crystal & system & method & result \\
\hline
isolated neutral He–Be atom pair & lowest-energy electronic state found & scalar-relativistic r²SCAN & highest occupied molecular orbital (HOMO) energy at r = 0.25 Å -6.89 eV; highest occupied molecular orbital (HOMO) energy at r = 0.3 Å -6.28 eV; highest occupied molecular orbital (HOMO) energy at r = 0.35 Å -5.83 eV; highest occupied molecular orbital (HOMO) energy at r = 0.4 Å -5.50 eV; highest occupied molecular orbital (HOMO) energy at r = 0.45 Å -5.25 eV; highest occupied molecular orbital (HOMO) energy at r = 0.5 Å -5.06 eV \\
isolated neutral Mo–Au atom pair & lowest-energy electronic state found & scalar-relativistic r²SCAN & highest occupied molecular orbital (HOMO) energy at r = 0.8 Å -4.34 eV; highest occupied molecular orbital (HOMO) energy at r = 0.9 Å -4.36 eV; highest occupied molecular orbital (HOMO) energy at r = 1 Å -4.48 eV; highest occupied molecular orbital (HOMO) energy at r = 1.1 Å -3.70 eV; highest occupied molecular orbital (HOMO) energy at r = 1.2 Å -3.94 eV; highest occupied molecular orbital (HOMO) energy at r = 1.3 Å -4.13 eV \\
isolated neutral Cd–Hf atom pair & lowest-energy electronic state found & scalar-relativistic r²SCAN & highest occupied molecular orbital (HOMO) energy at r = 0.4 Å -4.54 eV; highest occupied molecular orbital (HOMO) energy at r = 0.45 Å -4.31 eV; highest occupied molecular orbital (HOMO) energy at r = 0.5 Å -3.42 eV; highest occupied molecular orbital (HOMO) energy at r = 0.6 Å -3.96 eV; highest occupied molecular orbital (HOMO) energy at r = 0.7 Å -4.29 eV; highest occupied molecular orbital (HOMO) energy at r = 0.8 Å -4.34 eV \\
isolated neutral Ar–Sr atom pair & lowest-energy electronic state found & scalar-relativistic r²SCAN & highest occupied molecular orbital (HOMO) energy at r = 0.6 Å -5.36 eV; highest occupied molecular orbital (HOMO) energy at r = 0.7 Å -4.71 eV; highest occupied molecular orbital (HOMO) energy at r = 0.8 Å -3.13 eV; highest occupied molecular orbital (HOMO) energy at r = 0.9 Å -2.04 eV; highest occupied molecular orbital (HOMO) energy at r = 1 Å -2.99 eV; highest occupied molecular orbital (HOMO) energy at r = 1.1 Å -2.70 eV \\
an isolated pair of neutral F and K atoms & lowest electronic state found & scalar-relativistic r²SCAN & highest occupied molecular orbital (HOMO) energy at r = 1.5 Å -4.76 eV; highest occupied molecular orbital (HOMO) energy at r = 1.6 Å -5.17 eV; highest occupied molecular orbital (HOMO) energy at r = 1.8 Å -5.44 eV \\
isolated neutral Mg–Rb atom pair & lowest-energy electronic state found & scalar-relativistic r²SCAN & highest occupied molecular orbital (HOMO) energy at r = 1.8 Å -2.38 eV; highest occupied molecular orbital (HOMO) energy at r = 2 Å -2.31 eV; highest occupied molecular orbital (HOMO) energy at r = 2.2 Å -2.20 eV; highest occupied molecular orbital (HOMO) energy at r = 2.4 Å -2.08 eV; highest occupied molecular orbital (HOMO) energy at r = 2.6 Å -1.97 eV; highest occupied molecular orbital (HOMO) energy at r = 2.8 Å -2.41 eV \\
isolated neutral C–Kr atom pair & lowest-energy electronic state found & scalar-relativistic r²SCAN & highest occupied molecular orbital (HOMO) energy at r = 0.9 Å -4.33 eV; highest occupied molecular orbital (HOMO) energy at r = 1 Å -4.34 eV; highest occupied molecular orbital (HOMO) energy at r = 1.1 Å -4.43 eV; highest occupied molecular orbital (HOMO) energy at r = 1.2 Å -4.53 eV; highest occupied molecular orbital (HOMO) energy at r = 1.3 Å -4.62 eV; highest occupied molecular orbital (HOMO) energy at r = 1.4 Å -4.71 eV \\
an isolated pair of neutral H and Ge atoms & lowest electronic state found & scalar-relativistic r²SCAN & highest occupied molecular orbital (HOMO) energy at r = 1.2 Å -4.63 eV; highest occupied molecular orbital (HOMO) energy at r = 1.3 Å -4.62 eV \\
isolated neutral Na–Br atom pair & lowest-energy electronic state found & scalar-relativistic r²SCAN & highest occupied molecular orbital (HOMO) energy at r = 0.5 Å -4.83 eV; highest occupied molecular orbital (HOMO) energy at r = 0.6 Å -4.89 eV; highest occupied molecular orbital (HOMO) energy at r = 0.7 Å -4.81 eV; highest occupied molecular orbital (HOMO) energy at r = 0.8 Å -4.78 eV; highest occupied molecular orbital (HOMO) energy at r = 0.9 Å -4.70 eV; highest occupied molecular orbital (HOMO) energy at r = 1 Å -4.61 eV \\
isolated neutral Te–Bi atom pair & lowest-energy electronic state found & scalar-relativistic r²SCAN & highest occupied molecular orbital (HOMO) energy at r = 1.5 Å -2.96 eV; highest occupied molecular orbital (HOMO) energy at r = 1.6 Å -3.11 eV; highest occupied molecular orbital (HOMO) energy at r = 1.8 Å -3.37 eV; highest occupied molecular orbital (HOMO) energy at r = 2 Å -3.66 eV; highest occupied molecular orbital (HOMO) energy at r = 2.2 Å -3.97 eV; highest occupied molecular orbital (HOMO) energy at r = 2.4 Å -4.28 eV \\
an isolated pair of neutral Cr and Re atoms & lowest electronic state found & scalar-relativistic r²SCAN & highest occupied molecular orbital (HOMO) energy at r = 0.7 Å -3.67 eV; highest occupied molecular orbital (HOMO) energy at r = 0.8 Å -3.28 eV; highest occupied molecular orbital (HOMO) energy at r = 0.9 Å -3.27 eV; highest occupied molecular orbital (HOMO) energy at r = 1 Å -3.32 eV; highest occupied molecular orbital (HOMO) energy at r = 1.1 Å -3.31 eV; highest occupied molecular orbital (HOMO) energy at r = 1.2 Å -3.24 eV \\
an isolated pair of neutral K and Te atoms & lowest electronic state found & scalar-relativistic r²SCAN & highest occupied molecular orbital (HOMO) energy at r = 0.6 Å -3.71 eV; highest occupied molecular orbital (HOMO) energy at r = 0.7 Å -3.23 eV; highest occupied molecular orbital (HOMO) energy at r = 0.8 Å -3.51 eV; highest occupied molecular orbital (HOMO) energy at r = 0.9 Å -4.53 eV; highest occupied molecular orbital (HOMO) energy at r = 1 Å -3.93 eV; highest occupied molecular orbital (HOMO) energy at r = 1.1 Å -2.85 eV \\
isolated neutral Zn–Au atom pair & lowest-energy electronic state found & scalar-relativistic r²SCAN & highest occupied molecular orbital (HOMO) energy at r = 0.35 Å -3.73 eV; highest occupied molecular orbital (HOMO) energy at r = 0.4 Å -3.73 eV; highest occupied molecular orbital (HOMO) energy at r = 0.45 Å -3.77 eV; highest occupied molecular orbital (HOMO) energy at r = 0.5 Å -3.29 eV; highest occupied molecular orbital (HOMO) energy at r = 0.6 Å -3.16 eV; highest occupied molecular orbital (HOMO) energy at r = 0.7 Å -3.63 eV \\
isolated neutral H–Lu atom pair & lowest-energy electronic state found & scalar-relativistic r²SCAN & highest occupied molecular orbital (HOMO) energy at r = 1.3 Å -3.92 eV; highest occupied molecular orbital (HOMO) energy at r = 1.4 Å -3.95 eV; highest occupied molecular orbital (HOMO) energy at r = 1.5 Å -3.99 eV \\
an isolated pair of neutral Kr and W atoms & lowest electronic state found & scalar-relativistic r²SCAN & highest occupied molecular orbital (HOMO) energy at r = 2.4 Å -3.33 eV; highest occupied molecular orbital (HOMO) energy at r = 2.6 Å -3.56 eV; highest occupied molecular orbital (HOMO) energy at r = 2.8 Å -3.77 eV; highest occupied molecular orbital (HOMO) energy at r = 3 Å -3.93 eV; highest occupied molecular orbital (HOMO) energy at r = 3.25 Å -4.08 eV \\
isolated neutral B–Lu atom pair & lowest-energy electronic state found & scalar-relativistic r²SCAN & highest occupied molecular orbital (HOMO) energy at r = 1 Å -4.42 eV; highest occupied molecular orbital (HOMO) energy at r = 1.1 Å -4.52 eV; highest occupied molecular orbital (HOMO) energy at r = 1.2 Å -4.50 eV; highest occupied molecular orbital (HOMO) energy at r = 1.3 Å -4.29 eV; highest occupied molecular orbital (HOMO) energy at r = 1.4 Å -3.96 eV; highest occupied molecular orbital (HOMO) energy at r = 1.5 Å -3.61 eV \\
isolated neutral Kr–Ta atom pair & lowest-energy electronic state found & scalar-relativistic r²SCAN & highest occupied molecular orbital (HOMO) energy at r = 0.8 Å -3.48 eV; highest occupied molecular orbital (HOMO) energy at r = 0.9 Å -3.50 eV; highest occupied molecular orbital (HOMO) energy at r = 1 Å -3.54 eV; highest occupied molecular orbital (HOMO) energy at r = 1.1 Å -4.40 eV; highest occupied molecular orbital (HOMO) energy at r = 1.2 Å -4.03 eV; highest occupied molecular orbital (HOMO) energy at r = 1.3 Å -3.21 eV \\
isolated neutral H–Sb atom pair & lowest-energy electronic state found & scalar-relativistic r²SCAN & highest occupied molecular orbital (HOMO) energy at r = 0.05 Å -5.60 eV; highest occupied molecular orbital (HOMO) energy at r = 0.07 Å -5.61 eV; highest occupied molecular orbital (HOMO) energy at r = 0.1 Å -5.66 eV; highest occupied molecular orbital (HOMO) energy at r = 0.125 Å -5.69 eV; highest occupied molecular orbital (HOMO) energy at r = 0.15 Å -5.69 eV; highest occupied molecular orbital (HOMO) energy at r = 0.2 Å -5.72 eV \\
isolated neutral C–Rb atom pair & lowest-energy electronic state found & scalar-relativistic r²SCAN & highest occupied molecular orbital (HOMO) energy at r = 1.5 Å -3.20 eV; highest occupied molecular orbital (HOMO) energy at r = 1.6 Å -3.03 eV; highest occupied molecular orbital (HOMO) energy at r = 1.8 Å -2.74 eV; highest occupied molecular orbital (HOMO) energy at r = 2 Å -3.05 eV; highest occupied molecular orbital (HOMO) energy at r = 2.2 Å -3.23 eV \\
isolated neutral S–Tl atom pair & lowest-energy electronic state found & scalar-relativistic r²SCAN & highest occupied molecular orbital (HOMO) energy at r = 0.7 Å -3.57 eV; highest occupied molecular orbital (HOMO) energy at r = 0.8 Å -3.36 eV; highest occupied molecular orbital (HOMO) energy at r = 0.9 Å -3.48 eV; highest occupied molecular orbital (HOMO) energy at r = 1 Å -3.68 eV; highest occupied molecular orbital (HOMO) energy at r = 1.1 Å -3.87 eV; highest occupied molecular orbital (HOMO) energy at r = 1.2 Å -4.06 eV \\
isolated neutral Nb–Bi atom pair & lowest-energy electronic state found & scalar-relativistic r²SCAN & highest occupied molecular orbital (HOMO) energy at r = 0.4 Å -3.18 eV; highest occupied molecular orbital (HOMO) energy at r = 0.45 Å -3.51 eV; highest occupied molecular orbital (HOMO) energy at r = 0.5 Å -3.93 eV; highest occupied molecular orbital (HOMO) energy at r = 0.6 Å -4.91 eV; highest occupied molecular orbital (HOMO) energy at r = 0.7 Å -4.75 eV; highest occupied molecular orbital (HOMO) energy at r = 0.8 Å -4.50 eV \\
isolated neutral Rb–Tc atom pair & lowest-energy electronic state found & scalar-relativistic r²SCAN & highest occupied molecular orbital (HOMO) energy at r = 1.4 Å -3.97 eV; highest occupied molecular orbital (HOMO) energy at r = 1.5 Å -3.76 eV; highest occupied molecular orbital (HOMO) energy at r = 1.6 Å -4.01 eV; highest occupied molecular orbital (HOMO) energy at r = 1.8 Å -3.68 eV; highest occupied molecular orbital (HOMO) energy at r = 2 Å -3.15 eV; highest occupied molecular orbital (HOMO) energy at r = 2.2 Å -3.22 eV \\
an isolated pair of neutral H and Os atoms & lowest electronic state found & scalar-relativistic r²SCAN & highest occupied molecular orbital (HOMO) energy at r = 0.7 Å -5.55 eV; highest occupied molecular orbital (HOMO) energy at r = 0.8 Å -4.39 eV; highest occupied molecular orbital (HOMO) energy at r = 0.9 Å -4.36 eV; highest occupied molecular orbital (HOMO) energy at r = 1 Å -4.34 eV; highest occupied molecular orbital (HOMO) energy at r = 1.1 Å -4.32 eV; highest occupied molecular orbital (HOMO) energy at r = 1.2 Å -4.96 eV \\
isolated neutral Y–In atom pair & lowest-energy electronic state found & scalar-relativistic r²SCAN & highest occupied molecular orbital (HOMO) energy at r = 1.3 Å -3.38 eV; highest occupied molecular orbital (HOMO) energy at r = 1.4 Å -3.55 eV; highest occupied molecular orbital (HOMO) energy at r = 1.5 Å -3.43 eV; highest occupied molecular orbital (HOMO) energy at r = 1.6 Å -3.33 eV; highest occupied molecular orbital (HOMO) energy at r = 1.8 Å -3.78 eV; highest occupied molecular orbital (HOMO) energy at r = 2 Å -3.62 eV \\
isolated neutral K–Sb atom pair & lowest-energy electronic state found & scalar-relativistic r²SCAN & highest occupied molecular orbital (HOMO) energy at r = 1.2 Å -4.07 eV; highest occupied molecular orbital (HOMO) energy at r = 1.3 Å -4.01 eV; highest occupied molecular orbital (HOMO) energy at r = 1.4 Å -3.97 eV; highest occupied molecular orbital (HOMO) energy at r = 1.5 Å -3.95 eV; highest occupied molecular orbital (HOMO) energy at r = 1.6 Å -3.93 eV; highest occupied molecular orbital (HOMO) energy at r = 1.8 Å -3.88 eV \\
isolated neutral Mo–Os atom pair & lowest-energy electronic state found & scalar-relativistic r²SCAN & highest occupied molecular orbital (HOMO) energy at r = 1.4 Å -3.67 eV; highest occupied molecular orbital (HOMO) energy at r = 1.5 Å -3.73 eV; highest occupied molecular orbital (HOMO) energy at r = 1.6 Å -3.80 eV; highest occupied molecular orbital (HOMO) energy at r = 1.8 Å -3.99 eV; highest occupied molecular orbital (HOMO) energy at r = 2 Å -4.09 eV \\
isolated neutral C–Mg atom pair & lowest-energy electronic state found & scalar-relativistic r²SCAN & highest occupied molecular orbital (HOMO) energy at r = 1.3 Å -4.62 eV; highest occupied molecular orbital (HOMO) energy at r = 1.4 Å -4.48 eV; highest occupied molecular orbital (HOMO) energy at r = 1.5 Å -4.57 eV; highest occupied molecular orbital (HOMO) energy at r = 1.6 Å -4.67 eV; highest occupied molecular orbital (HOMO) energy at r = 1.8 Å -4.90 eV; highest occupied molecular orbital (HOMO) energy at r = 2 Å -5.15 eV \\
isolated neutral Mg–Mn atom pair & lowest-energy electronic state found & scalar-relativistic r²SCAN & highest occupied molecular orbital (HOMO) energy at r = 1 Å -2.98 eV; highest occupied molecular orbital (HOMO) energy at r = 1.1 Å -2.34 eV; highest occupied molecular orbital (HOMO) energy at r = 1.2 Å -3.17 eV; highest occupied molecular orbital (HOMO) energy at r = 1.3 Å -3.63 eV; highest occupied molecular orbital (HOMO) energy at r = 1.4 Å -3.57 eV; highest occupied molecular orbital (HOMO) energy at r = 1.5 Å -3.48 eV \\
an isolated pair of neutral Zn and Kr atoms & lowest electronic state found & scalar-relativistic r²SCAN & highest occupied molecular orbital (HOMO) energy at r = 1.2 Å -3.66 eV; highest occupied molecular orbital (HOMO) energy at r = 1.3 Å -3.70 eV; highest occupied molecular orbital (HOMO) energy at r = 1.4 Å -3.75 eV; highest occupied molecular orbital (HOMO) energy at r = 1.5 Å -3.81 eV; highest occupied molecular orbital (HOMO) energy at r = 1.6 Å -3.88 eV; highest occupied molecular orbital (HOMO) energy at r = 1.8 Å -4.11 eV \\
isolated neutral B–Ta atom pair & lowest-energy electronic state found & scalar-relativistic r²SCAN & highest occupied molecular orbital (HOMO) energy at r = 1 Å -3.89 eV; highest occupied molecular orbital (HOMO) energy at r = 1.1 Å -3.92 eV; highest occupied molecular orbital (HOMO) energy at r = 1.2 Å -3.71 eV; highest occupied molecular orbital (HOMO) energy at r = 1.3 Å -3.62 eV; highest occupied molecular orbital (HOMO) energy at r = 1.4 Å -3.58 eV; highest occupied molecular orbital (HOMO) energy at r = 1.5 Å -4.59 eV \\
isolated neutral Cr–Ta atom pair & lowest-energy electronic state found & scalar-relativistic r²SCAN & highest occupied molecular orbital (HOMO) energy at r = 0.7 Å -2.34 eV; highest occupied molecular orbital (HOMO) energy at r = 0.8 Å -2.83 eV; highest occupied molecular orbital (HOMO) energy at r = 0.9 Å -2.98 eV; highest occupied molecular orbital (HOMO) energy at r = 1 Å -3.01 eV; highest occupied molecular orbital (HOMO) energy at r = 1.1 Å -3.06 eV; highest occupied molecular orbital (HOMO) energy at r = 1.2 Å -3.16 eV \\
isolated neutral N–Tl atom pair & lowest-energy electronic state found & scalar-relativistic r²SCAN & highest occupied molecular orbital (HOMO) energy at r = 1.1 Å -6.29 eV; highest occupied molecular orbital (HOMO) energy at r = 1.2 Å -6.36 eV; highest occupied molecular orbital (HOMO) energy at r = 1.3 Å -6.36 eV; highest occupied molecular orbital (HOMO) energy at r = 1.4 Å -6.27 eV; highest occupied molecular orbital (HOMO) energy at r = 1.5 Å -6.13 eV; highest occupied molecular orbital (HOMO) energy at r = 1.6 Å -5.96 eV \\